First-principles data

Calculations on MoNiAl2 in Fm-3m (+1% biaxial strain in the (001) plane) with hybrid DFT (HSE06) yield a volume per atom of 13 Å^3/atom.